Computed values

Compound & Case & Functional & Remark & Total electron-impact ionization cross section at 100 eV [Å²] & Total electron-impact ionization cross section at 200 eV [Å²] & Total electron-impact ionization cross section at 500 eV [Å²] & Total electron-impact ionization cross section at 1000 eV [Å²] \\
\hline
gaseous CS & name: carbon monosulfide & binary-encounter-Bethe (BEB) theory on Hartree-Fock orbitals with an ωB97M-V threshold & not checked against measurements & 5.03 & 3.83 & 2.17 & 1.30 \\
gaseous InBr3(OMe2) & name: tribromo(dimethyl ether)indium & binary-encounter-Bethe (BEB) theory on Hartree-Fock orbitals with an ωB97M-V threshold & not checked against measurements & 21.2 & 16.7 & 9.79 & 5.95 \\
gaseous GeF2Cl & name: chlorodifluorogermyl radical & binary-encounter-Bethe (BEB) theory on Hartree-Fock orbitals with an ωB97M-V threshold & not checked against measurements & 7.17 & 6.07 & 3.76 & 2.33 \\
gaseous La(OH)3 & name: trihydroxolanthanum & binary-encounter-Bethe (BEB) theory on Hartree-Fock orbitals with an ωB97M-V threshold & not checked against measurements; Hartree-Fock's electronic state may differ from DFT's & 10.5 & 8.86 & 5.43 & 3.35 \\